According to r2SCAN+rVV10, an O atom (in O3Ru; bonded to Ru, and to Ru of the surface) of the adsorbed product of the step RuO4 → RuO3* + O* on bare Ru(0001) slab (coverage 0.99 per nm²) (remark: the product may have lower forms) has a bond length d(O-Ru) of 1.85 Å, an O(adsorbate)-Ru(surface) bond distance of 1.94 Å and a height h above the top non-H atom of the adsorbate-free slab of 2.0 Å.